Relaxed structures from a DFT study of Ti on Hf's site in HfSiO4 (I41/amd)

They can include metastable forms and reference structures, such as a clean host or a free molecule. Learned potentials proposed many of the starting structures, and made any amorphous part.

A periodic cell (Hf29O120Si30Ti, charge -2, net moment 2 μB), relaxed in HSE06:
180
Lattice="9.8718 3.2906 8.9562 3.2906 -9.8718 -8.9562 -3.2906 9.8718 -8.9562" pbc="T T T"
O -0.001 0.286 -16.501
Si 0.001 1.632 -15.666
O 1.232 -1.725 -15.221
O 1.212 1.677 -14.559
Hf 3.28 1.648 -14.185
O 3.287 -0.427 -13.768
O 0.006 3.735 -13.091
Si 3.293 -1.634 -12.687
Hf 0.001 1.647 -12.698
O 2.082 -4.911 -12.291
O 2.08 1.645 -12.26
O 4.503 1.638 -12.272
O 2.076 -1.619 -11.618
O 4.508 -1.613 -11.616
Si 3.292 -4.886 -11.2
Si 3.295 1.647 -11.192
Hf 0.003 4.936 -11.2
O -0.003 0.431 -10.781
O 6.588 0.427 -10.777
O 6.566 2.841 -10.789
O 0.004 2.858 -10.776
O 3.293 -3.643 -10.163
O 3.289 -6.033 -10.095
O 3.294 0.441 -10.11
O 3.29 2.859 -10.117
Ti 3.291 -8.13 -9.826
Hf 3.289 -1.64 -9.693
Si 0.001 1.643 -9.705
Si 6.581 1.641 -9.701
Hf 3.301 4.937 -9.707
O 1.208 -1.642 -9.288
O 5.371 -1.64 -9.285
O -1.207 4.935 -9.29
O 1.215 4.94 -9.294
O 5.331 4.934 -9.252
O 5.382 -4.921 -8.616
O 1.213 1.64 -8.629
O 5.363 1.646 -8.631
O 7.776 1.623 -8.61
O -1.194 8.204 -8.611
Hf 3.291 -5.003 -8.232
Si 6.58 -1.648 -8.208
Hf 3.294 1.644 -8.203
Si 0.005 4.939 -8.216
Si 6.587 4.931 -8.22
O 3.288 -2.872 -7.801
O 3.291 -0.44 -7.784
O 3.28 3.722 -7.791
O 3.278 6.151 -7.791
O 3.292 -7.004 -7.727
O 6.589 -2.859 -7.131
O 6.566 -0.44 -7.127
O 0.002 3.723 -7.149
O 6.586 3.725 -7.121
O 0.016 6.144 -7.132
O 6.583 6.143 -7.129
Hf 6.577 -4.943 -6.717
Si 3.29 -1.668 -6.721
Hf 0 1.645 -6.718
Hf 6.591 1.645 -6.714
Si 3.292 4.937 -6.719
Hf -0.013 8.229 -6.714
O 2.072 -4.929 -6.285
O 4.515 -4.927 -6.284
O 2.085 1.643 -6.304
O 4.504 1.646 -6.311
O 8.635 1.564 -6.264
O 2.08 8.233 -6.301
O 4.503 8.222 -6.301
O 2.078 -1.656 -5.643
O 4.502 -1.667 -5.643
O 8.658 -1.629 -5.644
O 2.081 4.934 -5.643
O 4.504 4.944 -5.645
O 8.661 4.968 -5.602
Si 3.293 -4.934 -5.224
Hf 6.579 -1.645 -5.224
Si 3.299 1.643 -5.223
Si 9.87 1.625 -5.226
Hf 0.001 4.938 -5.228
Hf 6.594 4.936 -5.228
Si 3.291 8.227 -5.225
O 6.597 -6.146 -4.803
O 6.598 -3.723 -4.806
O 0.001 0.439 -4.849
O 6.55 0.428 -4.797
O 0 2.865 -4.848
O 6.574 2.855 -4.802
O 0.021 7.021 -4.801
O 6.576 7.014 -4.81
O 9.845 -3.711 -4.168
O 3.32 0.419 -4.167
O 3.318 2.867 -4.166
O 9.867 2.851 -4.157
O 3.289 -3.722 -4.143
O 9.871 0.431 -4.121
O 3.286 7.015 -4.149
O 3.299 9.439 -4.149
Si 0.001 1.652 -3.757
Si 6.601 -4.933 -3.726
Hf 3.284 -1.641 -3.731
Hf 9.876 -1.65 -3.732
Si 6.562 1.644 -3.724
Hf 3.29 4.928 -3.736
Si 6.58 8.223 -3.73
O 5.37 -1.658 -3.316
O 1.207 -1.635 -3.32
O 7.791 -1.637 -3.317
O 5.37 4.944 -3.315
O 7.793 4.936 -3.304
O 1.211 4.955 -3.333
O 1.268 1.646 -2.781
O 5.377 -4.932 -2.661
O 7.786 1.644 -2.659
O 5.364 8.207 -2.659
O 7.796 8.208 -2.661
O 7.804 -4.933 -2.643
O 5.36 1.648 -2.64
Hf 9.924 -4.94 -2.214
Si 6.581 -1.645 -2.24
Hf 3.24 1.641 -2.214
Hf 9.869 1.644 -2.245
Si 6.578 4.938 -2.236
Hf 3.29 8.227 -2.24
O 3.288 -2.863 -1.82
O 9.865 -2.846 -1.832
O 3.307 -0.45 -1.832
O 9.874 -0.43 -1.813
O 3.299 3.736 -1.834
O 3.285 6.153 -1.822
O 6.581 -2.855 -1.162
O 6.584 -0.435 -1.163
O 6.582 3.726 -1.16
O 6.579 6.146 -1.156
O 6.58 10.254 -1.208
Si 3.293 -1.649 -0.744
Si 9.872 -1.647 -0.744
Hf 6.573 1.646 -0.75
Si 3.289 4.937 -0.748
Hf 6.582 8.236 -0.742
O 11.034 -4.952 -0.366
O 2.13 1.633 -0.366
O 4.543 1.643 -0.296
O 8.659 1.641 -0.335
O 4.499 8.221 -0.329
O 8.656 -1.653 0.329
O 4.511 -1.642 0.327
O 11.072 -1.632 0.343
O 4.506 4.932 0.324
O 8.66 4.935 0.327
Hf 6.581 -1.645 0.748
Si 3.287 1.642 0.735
Si 9.868 1.64 0.744
Hf 6.58 4.938 0.75
Hf 6.581 11.567 0.73
O 6.58 9.436 1.143
O 6.598 0.43 1.166
O 6.595 2.859 1.167
O 6.579 7.013 1.17
O 3.285 0.436 1.832
O 9.864 0.432 1.825
O 3.293 2.853 1.828
O 9.87 2.855 1.813
Hf 9.88 -1.652 2.241
Si 6.584 1.644 2.24
Si 6.579 8.241 2.232
O 5.368 4.934 2.644
O 7.787 4.938 2.652
O 5.371 1.637 3.312
O 7.795 1.645 3.317
O 7.791 8.236 3.308
Hf 9.872 1.653 3.74
Si 6.574 4.937 3.733
O 9.867 -0.434 4.154
O 6.553 3.714 4.791
Hf 6.586 1.654 5.225
O 8.665 1.657 5.637
O 8.605 4.938 6.176
Si 9.872 1.654 6.738
O 9.873 2.8 7.852

A periodic cell (Hf29O120Si30Ti, charge +1, net moment 1 μB), relaxed in HSE06:
180
Lattice="9.8718 3.2906 8.9562 3.2906 -9.8718 -8.9562 -3.2906 9.8718 -8.9562" pbc="T T T"
O 0.032 0.463 -16.768
Si 0.018 1.642 -15.648
O 1.213 -1.636 -15.257
O 1.225 1.644 -14.581
Hf 3.301 1.64 -14.164
O 3.293 -0.441 -13.757
O -0.005 3.725 -13.1
Si 3.29 -1.655 -12.681
Hf 0.002 1.648 -12.675
O 2.085 -4.992 -12.262
O 2.083 1.644 -12.262
O 4.506 1.636 -12.267
O 2.078 -1.665 -11.604
O 4.5 -1.665 -11.601
Si 3.294 -5.03 -11.177
Si 3.295 1.636 -11.187
Hf -0.006 4.944 -11.196
O -0.002 0.435 -10.782
O 6.585 0.431 -10.78
O -0.004 2.863 -10.781
O 6.587 2.856 -10.773
O 3.286 -6.265 -10.094
O 3.293 -3.802 -10.108
O 3.294 0.42 -10.114
O 3.307 2.853 -10.115
Hf 3.29 -1.672 -9.706
Si -0.001 1.649 -9.71
Si 6.587 1.639 -9.699
Hf 3.286 4.935 -9.685
Ti 3.398 -8.216 -9.515
O 1.207 -1.659 -9.293
O 5.372 -1.654 -9.285
O 1.215 4.943 -9.288
O 5.434 4.929 -9.285
O -1.211 4.959 -9.295
O 5.367 -4.949 -8.621
O 1.215 1.647 -8.637
O 5.378 1.64 -8.619
O 7.8 1.646 -8.625
O -1.219 8.245 -8.628
Hf 3.287 -4.942 -8.209
Si 6.585 -1.646 -8.208
Hf 3.299 1.634 -8.214
Si -0.001 4.946 -8.215
Si 6.685 4.932 -8.238
O 3.319 -7.047 -7.808
O 3.291 -2.867 -7.799
O 3.289 -0.446 -7.8
O 3.299 3.723 -7.799
O 3.305 6.142 -7.801
O 6.65 3.725 -7.154
O 6.646 6.142 -7.155
O 6.582 -2.857 -7.13
O 6.593 -0.434 -7.128
O -0.005 3.73 -7.147
O 0.001 6.155 -7.134
Hf 0.014 1.643 -6.756
Hf 6.579 -4.933 -6.715
Si 3.29 -1.653 -6.719
Hf 6.587 1.648 -6.717
Si 3.303 4.933 -6.719
Hf 0.003 8.229 -6.715
O 2.082 -4.949 -6.31
O 4.5 -4.947 -6.302
O 2.087 1.639 -6.324
O 4.507 1.646 -6.293
O 8.668 1.66 -6.304
O 2.08 8.221 -6.303
O 4.503 8.219 -6.305
O 2.079 -1.658 -5.639
O 8.675 -1.67 -5.629
O 4.5 -1.641 -5.639
O 2.09 4.945 -5.642
O 4.517 4.925 -5.647
O 8.673 4.933 -5.635
Si 3.287 -4.938 -5.224
Hf 6.581 -1.642 -5.224
Si 3.284 1.644 -5.232
Si 9.876 1.652 -5.221
Hf 0.011 4.949 -5.23
Hf 6.589 4.938 -5.231
Si 3.292 8.218 -5.226
O 0.069 2.867 -4.855
O 6.583 -6.149 -4.804
O 6.571 -3.724 -4.806
O 0.041 0.438 -4.827
O 6.585 0.436 -4.806
O 6.574 2.861 -4.814
O 0.001 7.008 -4.803
O 6.576 7.02 -4.812
O 9.949 -3.761 -4.141
O 3.285 -3.723 -4.15
O 3.253 0.442 -4.139
O 9.871 0.435 -4.147
O 3.249 2.847 -4.14
O 9.873 2.857 -4.139
O 3.292 7.008 -4.145
O 3.293 9.429 -4.146
Si 0.043 1.667 -3.794
Si 6.559 -4.936 -3.733
Hf 3.285 -1.647 -3.731
Hf 9.881 -1.624 -3.725
Si 6.568 1.651 -3.732
Hf 3.29 4.936 -3.729
Si 6.577 8.235 -3.734
O 7.796 -1.658 -3.318
O 1.209 -1.596 -3.304
O 5.368 -1.637 -3.316
O 1.212 4.887 -3.304
O 5.365 4.933 -3.317
O 7.789 4.941 -3.32
O 5.346 1.65 -2.659
O 5.371 8.244 -2.65
O 7.786 8.245 -2.653
O 5.362 -4.939 -2.646
O 7.774 -4.923 -2.649
O 1.075 1.641 -2.568
O 7.776 1.652 -2.649
Hf 9.788 -4.956 -2.221
Si 6.582 -1.647 -2.24
Hf 3.27 1.644 -2.249
Hf 9.865 1.647 -2.235
Si 6.577 4.946 -2.241
Hf 3.291 8.219 -2.235
O 9.852 -2.867 -1.83
O 3.29 -2.844 -1.829
O 3.273 -0.417 -1.817
O 9.872 -0.442 -1.831
O 3.274 3.71 -1.815
O 3.292 6.137 -1.823
O 6.583 -2.859 -1.161
O 6.578 -0.432 -1.165
O 6.574 3.734 -1.161
O 6.58 6.162 -1.165
O 6.581 10.394 -1.151
Si 9.868 -1.655 -0.751
Hf 6.581 8.253 -0.755
Si 3.286 -1.636 -0.746
Hf 6.569 1.648 -0.746
Si 3.287 4.928 -0.742
O 11.203 -4.94 -0.385
O 2.015 1.647 -0.291
O 4.453 1.644 -0.347
O 8.653 1.643 -0.334
O 4.506 8.23 -0.331
O 11.084 -1.657 0.321
O 4.498 -1.641 0.331
O 8.66 -1.647 0.33
O 4.5 4.935 0.335
O 8.661 4.937 0.324
Hf 6.58 -1.644 0.743
Si 9.868 1.637 0.742
Hf 6.58 4.944 0.735
Si 3.275 1.647 0.762
Hf 6.579 11.522 0.751
O 6.573 0.436 1.153
O 6.562 2.857 1.16
O 6.599 7.021 1.156
O 6.58 9.444 1.163
O 3.28 0.433 1.829
O 9.871 0.427 1.821
O 3.287 2.859 1.83
O 9.874 2.851 1.816
Hf 9.871 -1.649 2.231
Si 6.578 1.643 2.237
Si 6.591 8.226 2.239
O 7.81 4.901 2.655
O 5.376 4.959 2.66
O 5.368 1.628 3.315
O 7.792 1.646 3.314
O 7.801 8.234 3.321
Hf 9.874 1.643 3.73
Si 6.595 4.887 3.718
O 9.871 -0.425 4.148
O 6.517 3.697 4.805
Hf 6.582 1.627 5.225
O 8.661 1.709 5.647
O 8.489 5.103 6.006
Si 9.869 1.747 6.732
O 9.838 2.999 7.794

A periodic cell (Hf29O120Si30Ti), relaxed in HSE06:
180
Lattice="9.8718 3.2906 8.9562 3.2906 -9.8718 -8.9562 -3.2906 9.8718 -8.9562" pbc="T T T"
O 0.001 0.451 -16.79
Si 0.001 1.646 -15.698
O 1.21 -1.635 -15.261
O 1.207 1.645 -14.608
Hf 3.284 1.643 -14.184
O 3.292 -0.44 -13.763
O 0.003 3.726 -13.102
Si 3.289 -1.655 -12.687
Hf 0.001 1.646 -12.695
O 2.081 -4.966 -12.27
O 2.08 1.641 -12.277
O 4.502 1.64 -12.273
O 2.078 -1.662 -11.608
O 4.499 -1.663 -11.608
Si 3.293 -5.004 -11.192
Si 3.291 1.635 -11.196
Hf 0.011 4.937 -11.195
O -0.001 0.434 -10.782
O 6.579 0.435 -10.782
O 0.002 2.858 -10.782
O 6.585 2.858 -10.78
O 3.293 -6.239 -10.123
O 3.291 -3.786 -10.115
O 3.288 0.42 -10.121
O 3.297 2.848 -10.118
Ti 3.292 -8.226 -9.704
Hf 3.287 -1.67 -9.706
Si 0.001 1.646 -9.704
Si 6.582 1.646 -9.704
Hf 3.317 4.932 -9.702
O 5.37 -1.651 -9.289
O 1.203 -1.65 -9.29
O -1.201 4.942 -9.29
O 1.227 4.934 -9.287
O 5.433 4.936 -9.294
O 5.37 -4.939 -8.629
O 1.212 1.644 -8.626
O 5.371 1.643 -8.625
O 7.794 1.65 -8.629
O -1.211 8.23 -8.628
Hf 3.292 -4.962 -8.217
Si 6.582 -1.645 -8.211
Hf 3.291 1.636 -8.213
Si 0.012 4.936 -8.212
Si 6.651 4.938 -8.217
O 3.292 -7.03 -7.834
O 3.289 -2.868 -7.802
O 3.288 -0.445 -7.801
O 3.309 3.723 -7.8
O 3.309 6.144 -7.801
O 6.582 -2.856 -7.134
O 6.583 -0.433 -7.134
O 0.006 3.725 -7.132
O 6.613 3.726 -7.138
O 0.007 6.148 -7.135
O 6.612 6.15 -7.137
Hf 6.582 -4.937 -6.718
Si 3.289 -1.656 -6.722
Hf 0.001 1.646 -6.713
Hf 6.583 1.648 -6.718
Si 3.302 4.934 -6.721
Hf -0.001 8.225 -6.72
O 2.082 -4.945 -6.305
O 4.503 -4.946 -6.305
O 2.08 1.644 -6.306
O 4.502 1.643 -6.302
O 8.661 1.657 -6.305
O 2.08 8.225 -6.304
O 4.503 8.23 -6.304
O 8.667 4.937 -5.652
O 2.077 -1.652 -5.643
O 4.501 -1.648 -5.644
O 8.664 -1.64 -5.644
O 2.087 4.937 -5.645
O 4.512 4.934 -5.642
Si 3.293 -4.937 -5.227
Hf 6.582 -1.644 -5.226
Si 3.289 1.645 -5.226
Si 9.871 1.648 -5.227
Hf 0.004 4.93 -5.224
Hf 6.589 4.94 -5.228
Si 3.292 8.227 -5.226
O 6.59 -6.149 -4.809
O 6.586 -3.726 -4.808
O 0 0.44 -4.8
O 6.578 0.437 -4.808
O 0.002 2.852 -4.8
O 6.575 2.86 -4.809
O -0.002 7.007 -4.81
O 6.582 7.023 -4.807
O 3.294 -3.725 -4.151
O 9.87 0.436 -4.151
O 9.883 -3.724 -4.147
O 3.281 0.435 -4.147
O 3.282 2.855 -4.147
O 9.871 2.857 -4.146
O 3.294 7.016 -4.148
O 3.289 9.439 -4.148
Si 6.593 -4.938 -3.73
Hf 3.289 -1.644 -3.734
Hf 9.875 -1.645 -3.734
Si 0.001 1.646 -3.71
Si 6.571 1.649 -3.73
Hf 3.294 4.934 -3.732
Si 6.585 8.238 -3.731
O 1.211 -1.613 -3.314
O 5.37 -1.644 -3.319
O 7.794 -1.645 -3.318
O 1.214 4.907 -3.315
O 5.371 4.942 -3.317
O 7.794 4.942 -3.321
O 5.382 -4.938 -2.651
O 7.805 -4.938 -2.65
O 5.359 1.649 -2.65
O 7.782 1.649 -2.651
O 5.375 8.245 -2.651
O 7.796 8.245 -2.651
O 1.196 1.646 -2.619
Hf 9.9 -4.935 -2.235
Si 6.582 -1.645 -2.241
Hf 3.264 1.646 -2.236
Hf 9.863 1.646 -2.239
Si 6.582 4.948 -2.24
Hf 3.292 8.227 -2.24
O 3.295 -2.855 -1.827
O 9.876 -2.857 -1.823
O 3.288 -0.432 -1.823
O 9.869 -0.434 -1.827
O 3.289 3.725 -1.824
O 3.294 6.148 -1.826
O 6.589 -2.857 -1.163
O 6.575 -0.432 -1.163
O 6.577 3.734 -1.162
O 6.585 6.163 -1.165
O 6.582 10.369 -1.159
Hf 6.587 8.253 -0.75
Si 3.292 -1.645 -0.748
Si 9.873 -1.644 -0.748
Hf 6.556 1.651 -0.746
Si 3.292 4.937 -0.748
O 11.176 -4.934 -0.329
O 1.988 1.645 -0.329
O 4.441 1.646 -0.338
O 8.647 1.649 -0.331
O 4.504 8.234 -0.333
O 4.503 -1.647 0.33
O 8.661 -1.642 0.33
O 11.084 -1.647 0.328
O 4.502 4.94 0.331
O 8.661 4.938 0.33
Hf 6.582 -1.645 0.744
Si 3.223 1.645 0.739
Si 9.862 1.646 0.744
Hf 6.582 4.947 0.743
Hf 6.582 11.545 0.739
O 6.564 0.438 1.155
O 6.565 2.86 1.156
O 6.586 7.027 1.155
O 6.585 9.451 1.154
O 3.262 0.433 1.819
O 9.867 0.435 1.821
O 3.26 2.856 1.818
O 9.868 2.858 1.825
Hf 9.875 -1.642 2.236
Si 6.571 1.649 2.235
Si 6.585 8.239 2.234
O 5.371 4.94 2.655
O 7.793 4.938 2.65
O 5.362 1.648 3.314
O 7.786 1.646 3.311
O 7.796 8.235 3.313
Hf 9.869 1.653 3.732
Si 6.584 4.938 3.731
O 9.875 -0.424 4.146
O 6.591 3.727 4.809
Hf 6.58 1.648 5.224
O 8.66 1.676 5.641
O 8.677 4.937 6.337
Si 9.872 1.715 6.721
O 9.872 2.95 7.789

A periodic cell (Hf29O120Si30Ti), relaxed in HSE06:
180
Lattice="9.8718 3.2906 8.9562 3.2906 -9.8718 -8.9562 -3.2906 9.8718 -8.9562" pbc="T T T"
O 0 0.45 -16.789
Si 0 1.645 -15.698
O 1.21 -1.636 -15.26
O 1.206 1.644 -14.608
Hf 3.284 1.642 -14.184
O 3.291 -0.441 -13.762
O 0.002 3.725 -13.101
Si 3.288 -1.656 -12.687
Hf 0 1.645 -12.694
O 2.081 -4.967 -12.269
O 2.079 1.64 -12.276
O 4.502 1.639 -12.273
O 2.077 -1.663 -11.607
O 4.498 -1.663 -11.607
Si 3.292 -5.005 -11.191
Si 3.29 1.634 -11.195
Hf 0.01 4.936 -11.195
O -0.001 0.434 -10.781
O 6.579 0.434 -10.781
O 0.002 2.857 -10.781
O 6.584 2.857 -10.779
O 3.292 -6.239 -10.122
O 3.29 -3.787 -10.114
O 3.288 0.419 -10.12
O 3.296 2.847 -10.118
Ti 3.291 -8.227 -9.703
Hf 3.286 -1.671 -9.705
Si 0 1.645 -9.703
Si 6.581 1.645 -9.703
Hf 3.317 4.931 -9.701
O 1.202 -1.651 -9.289
O 5.369 -1.652 -9.289
O -1.202 4.941 -9.289
O 1.226 4.933 -9.287
O 5.432 4.935 -9.293
O 5.369 -4.94 -8.628
O 1.212 1.644 -8.626
O 5.371 1.642 -8.624
O 7.793 1.649 -8.628
O -1.212 8.229 -8.628
Hf 3.291 -4.963 -8.216
Si 6.581 -1.645 -8.211
Hf 3.291 1.635 -8.212
Si 0.011 4.935 -8.211
Si 6.65 4.937 -8.216
O 3.291 -7.031 -7.833
O 3.288 -2.869 -7.801
O 3.287 -0.445 -7.8
O 3.308 3.722 -7.8
O 3.309 6.143 -7.8
O 6.581 -2.857 -7.133
O 6.582 -0.434 -7.133
O 0.005 3.724 -7.131
O 6.613 3.726 -7.137
O 0.006 6.147 -7.134
O 6.611 6.149 -7.137
Hf 6.581 -4.938 -6.718
Si 3.288 -1.657 -6.721
Hf 0 1.645 -6.712
Hf 6.582 1.647 -6.718
Si 3.302 4.933 -6.72
Hf -0.002 8.224 -6.719
O 2.081 -4.946 -6.304
O 4.502 -4.947 -6.305
O 2.08 1.643 -6.305
O 4.501 1.642 -6.301
O 8.661 1.656 -6.305
O 2.079 8.224 -6.303
O 4.502 8.229 -6.303
O 8.666 4.937 -5.652
O 2.077 -1.653 -5.642
O 4.5 -1.649 -5.643
O 8.663 -1.641 -5.643
O 2.087 4.936 -5.644
O 4.511 4.933 -5.641
Si 3.292 -4.938 -5.226
Hf 6.581 -1.645 -5.225
Si 3.288 1.644 -5.225
Si 9.871 1.647 -5.226
Hf 0.004 4.929 -5.223
Hf 6.588 4.939 -5.227
Si 3.291 8.226 -5.225
O 6.589 -6.15 -4.808
O 6.585 -3.727 -4.808
O -0.001 0.439 -4.799
O 6.577 0.436 -4.808
O 0.001 2.851 -4.799
O 6.574 2.859 -4.808
O -0.002 7.006 -4.809
O 6.581 7.022 -4.806
O 3.294 -3.725 -4.15
O 9.883 -3.725 -4.146
O 3.28 0.434 -4.146
O 9.869 0.435 -4.15
O 3.281 2.855 -4.146
O 9.87 2.856 -4.145
O 3.293 7.015 -4.147
O 3.289 9.438 -4.147
Si 6.593 -4.939 -3.729
Hf 3.289 -1.645 -3.733
Hf 9.874 -1.646 -3.733
Si 0 1.645 -3.709
Si 6.57 1.648 -3.729
Hf 3.293 4.934 -3.732
Si 6.584 8.237 -3.731
O 1.21 -1.614 -3.313
O 5.37 -1.645 -3.318
O 7.793 -1.646 -3.318
O 1.213 4.906 -3.314
O 5.371 4.942 -3.316
O 7.793 4.941 -3.32
O 5.381 -4.939 -2.65
O 7.781 1.649 -2.65
O 5.374 8.244 -2.651
O 7.795 8.244 -2.651
O 7.805 -4.939 -2.649
O 1.196 1.645 -2.618
O 5.358 1.648 -2.649
Hf 9.899 -4.936 -2.235
Si 6.581 -1.645 -2.24
Hf 3.264 1.645 -2.235
Hf 9.862 1.645 -2.238
Si 6.582 4.947 -2.239
Hf 3.291 8.226 -2.239
O 3.294 -2.856 -1.826
O 9.876 -2.858 -1.823
O 3.287 -0.433 -1.823
O 9.869 -0.435 -1.827
O 3.288 3.724 -1.823
O 3.294 6.147 -1.825
O 6.588 -2.858 -1.162
O 6.575 -0.433 -1.162
O 6.576 3.733 -1.161
O 6.585 6.162 -1.164
O 6.582 10.368 -1.158
Si 3.291 -1.646 -0.747
Si 9.872 -1.645 -0.747
Hf 6.556 1.65 -0.745
Si 3.291 4.936 -0.747
Hf 6.586 8.252 -0.749
O 11.175 -4.935 -0.328
O 1.988 1.644 -0.328
O 4.44 1.646 -0.336
O 8.646 1.648 -0.33
O 4.503 8.233 -0.332
O 4.502 -1.648 0.331
O 8.661 -1.643 0.331
O 11.084 -1.648 0.329
O 4.502 4.939 0.332
O 8.66 4.937 0.331
Hf 6.581 -1.645 0.745
Si 3.222 1.644 0.74
Si 9.861 1.646 0.745
Hf 6.582 4.946 0.744
Hf 6.581 11.544 0.74
O 6.563 0.438 1.156
O 6.564 2.859 1.157
O 6.585 7.026 1.156
O 6.584 9.45 1.155
O 3.261 0.432 1.82
O 9.866 0.434 1.822
O 3.26 2.855 1.819
O 9.867 2.857 1.826
Hf 9.874 -1.643 2.237
Si 6.571 1.648 2.236
Si 6.584 8.238 2.235
O 5.371 4.939 2.655
O 7.793 4.938 2.651
O 5.361 1.648 3.315
O 7.786 1.645 3.312
O 7.796 8.234 3.314
Hf 9.869 1.652 3.733
Si 6.584 4.937 3.731
O 9.875 -0.425 4.147
O 6.591 3.726 4.81
Hf 6.579 1.647 5.225
O 8.659 1.675 5.642
O 8.676 4.936 6.339
Si 9.871 1.714 6.721
O 9.871 2.948 7.79

A periodic cell (Hf29O120Si30Ti, charge -1, net moment 1 μB), relaxed in HSE06:
180
Lattice="9.8718 3.2906 8.9562 3.2906 -9.8718 -8.9562 -3.2906 9.8718 -8.9562" pbc="T T T"
O 0 0.426 -16.742
Si 0 1.645 -15.69
O 1.214 -1.644 -15.256
O 1.209 1.645 -14.595
Hf 3.286 1.644 -14.186
O 3.291 -0.435 -13.764
O 0.003 3.725 -13.104
Si 3.289 -1.647 -12.688
Hf 0 1.645 -12.699
O 2.081 -4.939 -12.278
O 2.078 1.642 -12.272
O 4.501 1.638 -12.273
O 2.076 -1.645 -11.612
O 4.502 -1.645 -11.612
Si 3.292 -4.956 -11.19
Si 3.29 1.639 -11.195
Hf 0.006 4.934 -11.199
O -0.002 0.433 -10.78
O 6.58 0.429 -10.779
O 6.571 2.848 -10.784
O 0.003 2.856 -10.78
O 3.292 -6.144 -10.108
O 3.291 -3.721 -10.133
O 3.289 0.428 -10.117
O 3.29 2.851 -10.118
Ti 3.291 -8.227 -9.703
Hf 3.288 -1.66 -9.701
Si 0 1.645 -9.703
Si 6.578 1.642 -9.703
Hf 3.305 4.933 -9.706
O 1.207 -1.645 -9.288
O 5.37 -1.646 -9.287
O -1.206 4.934 -9.288
O 1.218 4.933 -9.289
O 5.366 4.935 -9.273
O 5.38 -4.927 -8.622
O 1.212 1.643 -8.626
O 5.365 1.643 -8.626
O 7.783 1.636 -8.622
O -1.202 8.216 -8.622
Hf 3.292 -4.979 -8.237
Si 6.582 -1.646 -8.21
Hf 3.29 1.639 -8.207
Si 0.006 4.935 -8.211
Si 6.601 4.936 -8.216
O 3.291 -7.008 -7.786
O 3.291 -2.868 -7.802
O 3.29 -0.442 -7.794
O 3.29 3.721 -7.794
O 3.291 6.147 -7.794
O 6.586 -2.856 -7.131
O 6.577 -0.435 -7.131
O 0.003 3.722 -7.134
O 6.584 3.726 -7.128
O 0.007 6.145 -7.133
O 6.584 6.146 -7.128
Hf 6.58 -4.94 -6.717
Si 3.291 -1.661 -6.723
Hf 0 1.645 -6.708
Hf 6.583 1.649 -6.717
Si 3.293 4.934 -6.719
Hf -0.005 8.227 -6.719
O 2.078 -4.938 -6.3
O 4.509 -4.938 -6.299
O 2.081 1.642 -6.303
O 4.501 1.643 -6.301
O 8.654 1.647 -6.299
O 2.079 8.227 -6.302
O 4.503 8.225 -6.302
O 2.079 -1.654 -5.645
O 4.502 -1.655 -5.643
O 8.661 -1.636 -5.643
O 2.08 4.935 -5.642
O 4.503 4.936 -5.64
O 8.664 4.936 -5.639
Si 3.293 -4.937 -5.23
Hf 6.582 -1.646 -5.225
Si 3.29 1.643 -5.22
Si 9.87 1.646 -5.23
Hf 0.001 4.931 -5.221
Hf 6.586 4.936 -5.229
Si 3.291 8.226 -5.225
O 6.59 -6.149 -4.805
O 6.591 -3.725 -4.807
O 0 0.437 -4.811
O 6.573 0.434 -4.807
O 0 2.853 -4.811
O 6.573 2.857 -4.805
O 0.001 7.014 -4.81
O 6.582 7.015 -4.807
O 9.874 -3.718 -4.151
O 3.29 0.427 -4.151
O 3.289 2.859 -4.15
O 3.293 -3.727 -4.149
O 9.87 0.435 -4.149
O 9.869 2.855 -4.148
O 3.29 7.014 -4.148
O 3.292 9.438 -4.148
Si 6.597 -4.937 -3.727
Hf 3.287 -1.644 -3.733
Hf 9.876 -1.647 -3.733
Si 0 1.645 -3.716
Si 6.566 1.645 -3.727
Hf 3.29 4.93 -3.731
Si 6.583 8.228 -3.731
O 5.371 -1.65 -3.319
O 1.21 -1.644 -3.322
O 7.792 -1.641 -3.319
O 1.211 4.933 -3.322
O 5.372 4.942 -3.317
O 7.795 4.938 -3.316
O 5.378 -4.937 -2.656
O 1.22 1.645 -2.665
O 7.785 1.646 -2.656
O 5.37 8.226 -2.656
O 7.797 8.226 -2.656
O 7.804 -4.937 -2.648
O 5.359 1.645 -2.648
Hf 9.915 -4.935 -2.213
Si 6.582 -1.646 -2.241
Hf 3.248 1.644 -2.213
Hf 9.866 1.646 -2.243
Si 6.582 4.941 -2.239
Hf 3.291 8.226 -2.241
O 3.293 -2.863 -1.824
O 9.863 -2.847 -1.828
O 3.3 -0.444 -1.828
O 9.87 -0.429 -1.824
O 3.302 3.733 -1.828
O 3.293 6.151 -1.823
O 6.582 -2.857 -1.163
O 6.581 -0.435 -1.163
O 6.583 3.729 -1.162
O 6.584 6.153 -1.161
O 6.582 10.302 -1.177
Si 3.294 -1.65 -0.747
Si 9.87 -1.642 -0.747
Hf 6.568 1.648 -0.75
Si 3.295 4.938 -0.747
Hf 6.584 8.24 -0.744
O 11.08 -4.936 -0.342
O 2.083 1.644 -0.342
O 4.506 1.645 -0.317
O 8.655 1.647 -0.333
O 4.502 8.227 -0.331
O 4.507 -1.647 0.329
O 8.657 -1.644 0.329
O 11.075 -1.635 0.334
O 4.508 4.938 0.33
O 8.661 4.938 0.33
Hf 6.582 -1.646 0.747
Si 3.271 1.644 0.74
Si 9.866 1.646 0.745
Hf 6.583 4.942 0.749
Hf 6.58 11.559 0.719
O 6.582 0.434 1.162
O 6.582 2.86 1.162
O 6.583 7.022 1.163
O 6.582 9.449 1.154
O 3.289 0.434 1.828
O 9.866 0.435 1.823
O 3.289 2.855 1.828
O 9.87 2.858 1.822
Hf 9.878 -1.647 2.238
Si 6.58 1.647 2.238
Si 6.582 8.241 2.234
O 5.372 4.938 2.655
O 7.792 4.938 2.654
O 5.37 1.645 3.316
O 7.792 1.645 3.314
O 7.794 8.235 3.312
Hf 9.871 1.65 3.736
Si 6.582 4.938 3.737
O 9.872 -0.434 4.146
O 6.583 3.722 4.806
Hf 6.583 1.651 5.225
O 8.662 1.647 5.634
O 8.653 4.936 6.292
Si 9.872 1.665 6.722
O 9.872 2.853 7.804
